{"formula": "monoclinic HfO2", "sg": "P21/c", "case": "Ta on Hf's site, charge -1, spin 1, about C1 symmetry, nucleus: Hf with 7 O at 2.04 to 2.26 Å, 3.39 Å from the atom with the most spin", "xc": "r2SCAN on HSE06 geometries", "remark": "hardly checked against measurements for such a metal; the isotropic part lacks core polarization", "¹⁷⁷Hf Fermi contact hyperfine interaction [MHz]": 4.91, "b(¹⁷⁷Hf) in A∥ = a + 2b [MHz]": -0.14}